DFT results

AlBNP [P3m1], -1% uniaxial strain along [1-100]
functional: SCAN
ΔE vs. the undeformed cell: 1.387 meV/atom
uniaxial stress (tension positive): -3.774 GPa